{"compound": "Hf₃MnIr₂", "space_group": "Cmmm", "method": "r²SCAN", "density ρ [g/cm3]": 16.09, "energy relative to competing phases [meV/atom]": 44, "crystal binding energy relative to isolated atoms [eV/atom]": 6.83, "density of states at the Fermi energy [per eV per atom]": 0.28}
{"compound": "HfCu₂Al₅", "space_group": "I4/mmm", "method": "r²SCAN", "density ρ [g/cm3]": 6.13, "energy relative to competing phases [meV/atom]": 27, "density of states at the Fermi energy [per eV per atom]": 0.25}
{"compound": "ordered Hf₀.₅Ti₀.₅N", "space_group": "P6₃/mmc", "method": "r²SCAN", "density ρ [g/cm3]": 9.89, "energy relative to competing phases [meV/atom]": 53, "crystal binding energy relative to isolated atoms [eV/atom]": 7.06, "density of states at the Fermi energy [per eV per atom]": 0.04}
{"compound": "scheelite dysprosium orthovanadate", "method": "r²SCAN", "density ρ [g/cm3]": 6.54, "energy relative to competing phases [meV/atom]": 22}
{"compound": "AlTa₂O₆", "space_group": "P4₂/mnm", "method": "r²SCAN", "density ρ [g/cm3]": 8.36, "energy relative to competing phases [meV/atom]": 34, "crystal binding energy relative to isolated atoms [eV/atom]": 7.13}
{"compound": "Tb₃Co₂Zn₃", "space_group": "Cmcm", "method": "r²SCAN", "density ρ [g/cm3]": 8.49, "energy relative to competing phases [meV/atom]": 88, "density of states at the Fermi energy [per eV per atom]": 0.64}
{"compound": "LaAgOTe", "space_group": "P4/nmm", "method": "r²SCAN", "density ρ [g/cm3]": 7.24, "energy relative to competing phases [meV/atom]": -9, "crystal binding energy relative to isolated atoms [eV/atom]": 5.09}
{"compound": "Mg₃TeSe₂", "space_group": "Cmc2₁", "method": "r²SCAN", "density ρ [g/cm3]": 3.47, "energy relative to competing phases [meV/atom]": 8, "crystal binding energy relative to isolated atoms [eV/atom]": 3.40}
{"compound": "Ba4Zr3O10", "space_group": "I4/mmm", "method": "r²SCAN", "density ρ [g/cm3]": 6.10, "energy relative to competing phases [meV/atom]": 0, "crystal binding energy relative to isolated atoms [eV/atom]": 6.66}
{"compound": "BaInO₃", "space_group": "Pm3̄m", "method": "r²SCAN", "density ρ [g/cm3]": 6.58, "energy relative to competing phases [meV/atom]": 140, "crystal binding energy relative to isolated atoms [eV/atom]": 4.60, "density of states at the Fermi energy [per eV per atom]": 0.61}
{"compound": "LiAg₂Al", "space_group": "Fm3̄m", "method": "r²SCAN", "density ρ [g/cm3]": 6.68, "energy relative to competing phases [meV/atom]": -33, "crystal binding energy relative to isolated atoms [eV/atom]": 2.95, "density of states at the Fermi energy [per eV per atom]": 0.26}
{"compound": "triiron silicide", "space_group": "Pm3̄m", "experiment": "Fe3Si (D0_3, Fm-3m): density 7.182 g/cm³ (X-ray)", "method": "r²SCAN", "density ρ [g/cm3]": 6.98, "energy relative to competing phases [meV/atom]": 14, "crystal binding energy relative to isolated atoms [eV/atom]": 4.87, "density of states at the Fermi energy [per eV per atom]": 0.48}
{"compound": "SrCu₄As₂", "space_group": "R3̄m", "method": "r2SCAN+rVV10", "density ρ [g/cm3]": 7.03, "crystal binding energy relative to isolated atoms [eV/atom]": 3.93, "density of states at the Fermi energy [per eV per atom]": 0.22}
{"compound": "calcium ferrate(IV)", "space_group": "Pnma", "method": "r²SCAN", "density ρ [g/cm3]": 4.54, "energy relative to competing phases [meV/atom]": -27, "crystal binding energy relative to isolated atoms [eV/atom]": 5.33, "density of states at the Fermi energy [per eV per atom]": 0.18}
{"compound": "ordered Ba₀.₅Sr₀.₅O₂", "space_group": "C2/m", "method": "r2SCAN+rVV10", "density ρ [g/cm3]": 5.27, "energy relative to competing phases [meV/atom]": 34, "crystal binding energy relative to isolated atoms [eV/atom]": 4.70}
{"compound": "LaCu₃Si₂", "space_group": "C2/m", "method": "r²SCAN", "density ρ [g/cm3]": 6.53, "energy relative to competing phases [meV/atom]": 53, "crystal binding energy relative to isolated atoms [eV/atom]": 4.62, "density of states at the Fermi energy [per eV per atom]": 0.31}